Calculated properties

Pb6S5Se (space group C2/m), (100) slab, 12.8 Å film; PET-OMat-S (machine-learned potential); surface energy: 0.27 J/m²
Mg8SiGe3 (space group Pm-3m); WC; electron effective mass: 0.23 electron masses
In3PSb2 (space group Imm2), (010) slab, 20.1 Å film; revTPSS (remark: doubtful: it includes the strain energy of another functional's geometry); surface energy: 0.37 J/m²
HfZrGe2O8 (space group I-4), Ga_{Ge} (site 2 of 2), 25% Ga; DFT-LDA; net spin moment of the cell: 0.987 μB; largest spin moment on one atom: 0.102 μB
D019 Mg3Sn, (0001) slab, 5.1 Å film; DFT-LDA; density of states within about 0.2 eV of the Fermi level: 0.540 states/eV per atom
Na2PS3 (space group C2/m), (110) slab, 5.6 Å film; HSE06@PBE; calculated smallest direct gap: 4.312 eV
Ni2ZnCu (space group Fm-3m), (110) surface, 4.0 Å film; DFT (PBEsol); mean distance to the nearest neighbour: 2.404 Å; distance between the film's outermost nuclei: 2.497 Å; shortest distance between two atoms: 2.395 Å
MnNi2Cl6 (space group C2/m); rev-vdW-DF2; largest spin moment on one atom: 4.411 μB
TiSe (space group Pnma), (100) surface, 6.4 Å film; PET-OMAD-S (machine-learned potential); surface energy: 1.45 J/m²
Nb4Co4Sn3Pb (space group P-43m), Bi_{Sn}, 1 in 6; MACE-MPA-0 (machine-learned potential); substitution energy: 0.93 eV
BiSb3SeSTe4, atomically thin sheet; HSE06@PBE; ionization energy: 5.14 eV
Y3ScO6 (space group R3), neutral O vacancy (site 1 of 2), 30-atom cell; DFT-LDA; calculated widest gap near the Fermi level: 2.824 eV; calculated gap between filled and empty levels: 1.044 eV